DFT results

According to DD-r²SCAN, a complex of Mg replacing Ga and a N vacancy defect in wurtzite GaN (P6₃mc) (M_tot = 0 μ_B at q = +2, M_tot = 1 μ_B at q = +1) (remark: one charge is never the lowest (negative U); such values missed their lab check) has a vertical emission energy if radiative (electron capture at charge +2) of 1.67 eV, a vertical photoionization energy (electron release from charge +1) of 3.55 eV, a vertical emission energy if radiative (hole capture at charge +1) of 0.14 eV and a vertical photoionization energy (hole release from charge +2) of 2.02 eV. At the PBEsol ΔSCF on r²SCAN+rVV10 geometries level, an O atom (bonded to C; one of 2 alike) of intact adsorbed Co(CO)3(NO) on amorphous HfO2 with 6.7 OH per nm² (coverage 0.84 per nm²) (remark: its lab check passed, but had no case like this; one small patch, and a learned potential made the glass; less sure, as electrons probably drifted into a level that the hole pulls down) shows a core-level O 1s binding energy (from the vacuum level of the adsorbate-free surface, calibrated to one measured line) of 538.97 eV and a core-level O 1s binding-energy shift (relative to the substrate's own line) of 4.45 eV. At the ωB97M-V/SMD//B3LYP-D4 level, the aqueous oxidation of the Ge-Ge bond of Ge(OGeH3)(GeH3)2-GeH3 (a cluster model of germanium under its native oxide) by peracetic acid (with 3 extra water molecules treated explicitly, 1 mol L⁻¹ etchant, oxidation via a multistep mechanism) (remark: this method missed its lab check; probably too high, as this functional overestimates saddles with a long O-O bond) shows a Gibbs energy of the second transition state relative to the separated reactants (Ge-O forms, Ge-Ge breaks, O-O breaks and H transfer, 25 °C) of 103.5 kJ/mol. At the r²SCAN+rVV10 level, the reaction Si-Si + NH3 → Si-NH2 + H-Si of one molecule with one Si-Si bond in Si₅₂N₅₆H₁₆ supercell representing Si-rich amorphous SiN:H with 13 at% H (one 2.37-Å bond chosen because its product lies low, the Si under attack bonded to 3 N and 1 Si, the departing Si to 3 N and 1 Si at 98°, 98° and 117° to that bond) (remark: the glass is a bond-switching model) shows a zero-point correction to the reaction energy (from the free gas and the empty glass) of 0.04 eV. According to LAK on r²SCAN geometries, an In atom (bonded to 4 O; 3.31 Å from the defect) at interstitial H (charge -1; as a hydroxyl; nearest metals Zn at 2.5 Å, Zn at 2.8 Å, In at 2.8 Å, In at 2.8 Å and Zn at 2.8 Å) in amorphous In-Ga-Zn-O (In:Ga:Zn = 5:1:3) (remark: such values missed their lab check, which had only other elements; a learned potential made the glass; it may ionize in a larger cell; metals trap two of the electrons, and in HSE06 such forms are almost never as stable as charge +1; includes a lasting rearrangement of the glass) has a quadrupole coupling C_Q of ¹¹⁵In of 200 MHz. According to LAK on r²SCAN geometries, R3m-structured InGaZnO₄ with 4.9×10²⁰ Ti atoms per cubic centimeter in place of 4% of its In atoms (crystal with separate Ga and Zn layers, neutral dopants in a periodic supercell, undoped r2SCAN lattice parameters, without SOC) (remark: not checked against measurements; the mass is rough, as the band is strongly mixed) has a band velocity relative to the undoped band's (corrected for the array's band folding, at the Fermi surface) of 0.71. According to DFT-r2SCAN, a pair of substitutional nickel (replacing molybdenum) and interstitial oxygen atoms in cubic Mo (Im-3m) (supercell, N_sites = 108) (remark: not checked against measurements; the interaction reaches far, so further shells and periodic images may matter; only an order of magnitude, with no vibrational entropy) has a log10 of the equilibrium pairing constant (the pairs' concentration over the product of the lone atoms', all per host atom, in dilute solution at 100 °C) of 16.1 and a log10 of the equilibrium pairing constant (the pairs' concentration over the product of the lone atoms', all per host atom, in dilute solution at 400 °C) of 9.0. At the DD-r²SCAN level, a complex of Si replacing Al and Te replacing As in zinc blende AlAs (F-43m) (minimum-energy configuration at every charge state) (remark: not checked against measurements) shows a lowest principal value of the elastic dipole (positive if it expands the crystal) (charge 0) of 2.2 eV, a middle principal value of the elastic dipole (positive if it expands the crystal) (charge 0) of 2.2 eV and a highest principal value of the elastic dipole (positive if it expands the crystal) (charge 0) of 7.3 eV. At the DFT-r2SCAN level, a Ga dangling bond (backed by three N) with Mg in place of the Ga near the interface of Al2O3 on Al0.25Ga0.75N(0001) (0.8 Å into the Al0.25Ga0.75N from interface 1, the Ga face, (0001), of Al0.25Ga0.75N against Al2O3) (remark: one site in one model; shallow levels aren't counted) shows a stable charge across the gap of Al0.25Ga0.75N of 0.00 e. At the r²SCAN+rVV10 on rev-vdW-DF2 geometries level, an ordered monolayer of the aminosilane C16H37NSi (O-H* + R-SiMe2(NMe2) → O-SiMe2R* + HNMe2, R = dodecyl) on Si(111), with one OH on each top Si atom (remark: this kind of calculation missed its lab check; at one density or more, includes a rearrangement of the surface) shows a packing density with the lowest energy per molecule (out of 2.23, 2.61 and 3.13) of 2.61 molecules/nm². According to r²SCAN+rVV10, sphalerite-type GaN with Mg and Mo occupying 25% and 8.33% of the cation sublattice, respectively (fully relaxed, single Ga₃₂Mg₁₂Mo₄N₄₈ SQS) has a mean Bader charge of Ga of 1.63 e, a mean Bader charge of Mg of 1.69 e, a mean Bader charge of Mo of 2.25 e and a mean Bader charge of N of -1.70 e. At the rev-vdW-DF2 level, α-In₂Se₃-structured bilayer In₂S₃ with cation coordination 6-4-4-6 and site sequence AcBbA BcCaB from bottom to top (at 8 GPa vertical pressure, sites listed from the bottom up, capitals for anions) (remark: not checked against measurements; a layer's own planes slip at some shifts, so it may keep its form only by symmetry) shows an interlayer spacing between the facing atomic planes of 2.316 Å, an electrostatic potential step (vacuum above minus below) of 46.1 mV, an interlayer shear mode of rigid layers of 33.8 cm-1, an interlayer breathing mode of rigid layers of 55.6 cm-1 and a mean electrostatic potential at the upper layer's atoms minus the lower's of 55.0 mV. According to r²SCAN ΔSCF on r²SCAN+rVV10 geometries, a C atom (in CH2In; bonded to 2 H and In) of the adsorbed product of the step O-InMe2* → O-In(CH2)* + CH4 (earlier: InMe3 binds at O-H and loses Me as CH4) on hydroxylated α-cristobalite SiO₂(101) (single silanols, 4.9 OH/nm²) (adsorbed at a surface density of 0.61 × 10¹⁴ per cm²) (remark: not checked against measurements; the product may have lower forms) has a core-level C 1s binding-energy shift (relative to C bonded to 3 H and In in gaseous InMe3) of -0.98 eV, an initial-state part of the C 1s shift (relative to C bonded to 3 H and In in gaseous InMe3) of 0.55 eV and a final-state (screening) part of the C 1s shift (relative to C bonded to 3 H and In in gaseous InMe3) of -1.53 eV. According to r²SCAN with HSE06 band edges, an As interstitial defect in orthorhombic O₃PbZr (chemical potentials referenced to the elemental phases) (remark: a lower state may be missing; not checked against measurements) has a formation energy with Fermi level in mid gap of 2.99 eV and a most stable charge with Fermi level in mid gap of 3 e. At the PBEsol ΔSCF on r²SCAN+rVV10 geometries level, a surface Zn atom (bonded to 5 O, and to Cl of the adsorbate; 0.9 Å below the adsorbate-free surface's top heavy atom) beside intact adsorbed AlCl3 on hydroxylated wurtzite ZnO(0001) (5.6 bridging OH/nm²) (adsorbed at a surface density of 0.92 × 10¹⁴ per cm²) (remark: its lab check passed, but had no case like this; the slab has an unscreened polarization field; partly dissociated, with a bond stretched by over 18%; the slab's own field lowers the top's lines by roughly 0.2 eV against the substrate's; its calibration, in a metal, may not carry over; at best metastable, as a reacted form is lower; a bond of the surface opens) shows a core-level Zn 2p3/2 binding energy (from the vacuum level of the adsorbate-free surface, calibrated to one measured line) of 1024.06 eV. According to DFT-HSE06, an Al atom (bonded to 5 O at 1.72 to 1.95 Å; 2.5 Å from the defect's centre; 3.3 Å into the amorphous Al2O3 from the interface) at an O vacancy with added S (charge +4; 5.3 Å into the amorphous Al2O3 from the interface) in a stack of amorphous Al₂O₃/amorphous InGaZnO₄ heterostructure (remark: one small model of the interface; includes a wider rearrangement of the stack; atoms move off their sites) has an intrinsic-atomic-orbital (IAO) charge of Al (ground state) of 1.31 e.